First-principles data

According to r2SCAN+rVV10, the reaction Ta-O-H* + TiCl4 → Ta-O-TiCl3* + HCl (next cycle's ligand exchange; following O-H* + TaCl5 → O-TaCl4* + HCl and then O-TaCl4* + H2O → O-TaCl3(OH)* + HCl and then O-TaCl3(OH)* + H2O → O-TaCl2(OH)2* + HCl and then O-TaCl2(OH)2* + H2O → O-TaCl(OH)3* + HCl and then O-TaCl(OH)3* + H2O → O-Ta(OH)4* + HCl; the grafted Ta is bonded to one O and one OH of the surface) on α-cristobalite SiO$_{2}$(101) surface with 4.9 single silanol groups/nm² (1.63 nm² supercell) has a post-reaction HOMO level of the slab relative to E$_{vac}$ (any gaseous by-product removed) of -7.70 eV, an E$_{LUMO}$ of the reacted slab vs. vacuum (any gas-phase product removed) of -4.11 eV and a Δμ$_{⊥}$ per cell after the step vs. the surface before it (positive outward, any gas product removed) of -0.25 e Å.